compound; space group; case; method; remark; result
wurtzite AlN; P63mc, No. 186; Si-on-Al substitution neighboring a Ge-on-Al substitution, in its lowest form at each charge; DFT (r2SCAN); not checked against measurements; "min eig(Pij), elastic dipole tensor, q = -2, EF − E_VBM = 0 (positive for expansion) 8.7 eV; intermediate principal value of the elastic dipole tensor (positive = expansive) for charge state -2, Fermi level at the VBM 15.6 eV; largest principal value of the elastic dipole tensor in charge state -2 with the Fermi level at the VBM (positive for lattice expansion) 22.3 eV"
sapphire (Al2O3); -; O vacancy neighboring a Mg-on-Al substitution, in its lowest form at each charge; hybrid DFT (HSE06); not checked against measurements; "min eig(Pij), elastic dipole tensor, q = +1, EF − E_VBM = 0 (positive for expansion) 3.9 eV; intermediate principal value of the elastic dipole tensor (positive = expansive) for charge state +1, Fermi level at the VBM 8.6 eV; largest principal value of the elastic dipole tensor in charge state +1 with the Fermi level at the VBM (positive for lattice expansion) 14.1 eV"
InGaZnO4; P2/m, No. 10; Li-on-Zn substitution neighboring a F-on-O substitution, with its cations ordered, in its lowest form at each charge; DD-r2SCAN; "the supercell may bias an open shell's anisotropy; not checked against measurements"; "min eig(Pij), elastic dipole tensor, q = +2, EF − E_VBM = 0 (positive for expansion) 1.8 eV; intermediate principal value of the elastic dipole tensor (positive = expansive) for charge state +2, Fermi level at the VBM 5.4 eV; largest principal value of the elastic dipole tensor in charge state +2 with the Fermi level at the VBM (positive for lattice expansion) 11.1 eV"
HfO2; Pca21, No. 29; interstitial Ni atom, in the lowest form on its migration path; DFT (r2SCAN); not checked against measurements; "lowest principal elastic dipole moment at charge 0 (positive sign: defect expands the lattice) 7.3 eV; second-largest principal component of the elastic dipole tensor for charge state 0 (positive if the defect expands the lattice) 11.5 eV; largest principal value of the elastic dipole tensor in charge state 0 (positive for lattice expansion) 13.8 eV"
4H-SiC; -; interstitial H atom neighboring an As-on-Si substitution, in its lowest form at each charge; DFT (r2SCAN); not checked against measurements; "lowest principal elastic dipole moment at charge 0 (positive sign: defect expands the lattice) 5.6 eV; second-largest principal component of the elastic dipole tensor for charge state 0 (positive if the defect expands the lattice) 6.4 eV; largest principal value of the elastic dipole tensor in charge state 0 (positive for lattice expansion) 7.7 eV"
wurtzite GaN; -; interstitial F atom neighboring a F-on-N substitution, in its lowest form at each charge; DFT (r2SCAN); not checked against measurements; "min eig(Pij), elastic dipole tensor, q = +1, EF − E_VBM = 0 (positive for expansion) 11.4 eV; intermediate principal value of the elastic dipole tensor (positive = expansive) for charge state +1, Fermi level at the VBM 15.3 eV; largest principal value of the elastic dipole tensor in charge state +1 with the Fermi level at the VBM (positive for lattice expansion) 21.8 eV"
diamond cubic Si; Fd-3m, No. 227; interstitial H atom, in the lowest form on its migration path; DFT (r2SCAN); this method missed its lab check; "min eig(Pij), elastic dipole tensor, q = +1, EF − E_VBM = 0 (positive for expansion) 4.1 eV; intermediate principal value of the elastic dipole tensor (positive = expansive) for charge state +1, Fermi level at the VBM 4.1 eV; largest principal value of the elastic dipole tensor in charge state +1 with the Fermi level at the VBM (positive for lattice expansion) 8.6 eV"
α-quartz SiO2; P3221, No. 154; interstitial Li atom, in its lowest form at each charge; DD-r2SCAN; not checked against measurements; "min eig(Pij), elastic dipole tensor, q = +1, EF − E_VBM = 0 (positive for expansion) -0.2 eV; intermediate principal value of the elastic dipole tensor (positive = expansive) for charge state +1, Fermi level at the VBM 0.9 eV; largest principal value of the elastic dipole tensor in charge state +1 with the Fermi level at the VBM (positive for lattice expansion) 1.9 eV"